Li$_2$ZnO$_2$ in Pbcn / DFT (r2SCAN) / D$_{calc}$ 3.91 g/cc / signed distance to the hull of all other phases (positive above) 69 meV atom⁻¹ / E$_{coh}$ 3.86 eV per atom
L21 Ni$_2$FeGa / DFT (r2SCAN) / D$_{calc}$ 8.68 g/cc / E$_{coh}$ 4.44 eV per atom / N(E$_F$) 0.923 per eV per atom
MgBeH4 in I-4 / DFT (r2SCAN) / D$_{calc}$ 0.93 g/cc / signed distance to the hull of all other phases (positive above) 35 meV atom⁻¹ / E$_{coh}$ 2.62 eV per atom
AlPO$_3$ in R-3 / hybrid DFT (HSE06) / calculated lowest direct bandgap 5.78 eV
FeAl(PO4)2 in C2 / r²SCAN+U / volume 15.9 A^3/atom
ScAlSi in Cmmm / DFT (r2SCAN) / D$_{calc}$ 3.28 g/cc / signed distance to the hull of all other phases (positive above) 173 meV atom⁻¹ / E$_{coh}$ 4.54 eV per atom / N(E$_F$) 0.53 per eV per atom
MgB2ON2 in Cmc21 / DFT (r2SCAN) / volume 7.9 A^3/atom
Pd2CuSn in Fm-3m / DFT (r2SCAN) / formation energy per atom -0.39 eV per atom
K$_2$PdAs$_2$ in Cmcm / DFT-PBE / formation energy per atom -0.52 eV per atom
LuScIrPt in F-43m / DFT-PBE / D$_{calc}$ 13.59 g/cc / signed distance to the hull of all other phases (positive above) 88 meV atom⁻¹ / E$_{coh}$ 6.35 eV per atom / N(E$_F$) 0.52 per eV per atom
Cu$_3$ScS$_3$ in R-3 / r²SCAN+rVV10 / calculated band-gap energy 1.19 eV [lab value: Cu3ScS3 (trigonal, P-3): band gap 1.86 eV (thermal gap from conductivity)]
Sc2SnF8 in Immm / r²SCAN+rVV10 / G-modulus 29 GPa / elastic modulus 73 GPa
Cs$_3$PtH in Pm-3m / r²SCAN+rVV10 / formation energy per atom -0.09 eV per atom
Li$_3$MnSn$_2$O$_7$ in C2/c / r²SCAN+U / formation energy per atom -2.04 eV per atom
EuBeF$_4$ in Cmcm / DFT-PBE / formation energy per atom -3.50 eV per atom
PbHgO$_2$ in R-3m / DFT (r2SCAN) / D$_{calc}$ 8.83 g/cc / E$_{coh}$ 2.99 eV per atom